Computed values

Within PBEsol, LaTi2CoIr in Cmcm is found to have an energy of formation of -0.50 eV per atom.
Within TASK, Rb<sub>2</sub>MgSiO<sub>4</sub> in I-42m, no. 121 (remark: doubtful) is found to have a hole mass (harmonic mean over directions) of 8.923 m_e.